Simulation summary

At the rev-vdW-DF2 level, SiH3N(CH3)2/NiSi(111) (Ni/Si termination, acac precoverage 1.9 × 10¹⁴ cm⁻²) (1.54 nm² cell, acac: acetylacetonate) (remark: this method missed its lab check on clean surfaces; an adsorbed state may be short-lived; it may split as it lands; the clean surface's cell may differ in width; it binds differently on the clean surface) shows a change in adsorption energy from the clean surface (positive if weaker) of 0.73 eV.